Compound	Symmetry	Case	Method	Volume [Å³ per atom]
SrLi$_2$GeSe$_4$	I$\bar{4}$2m	at 0.5 GPa	CHGNet 0.3.0 (machine-learned potential)	23.9
strontium digallide (SrGa$_2$)	P6/mmm	-	PBEsol+D3(BJ)	24.2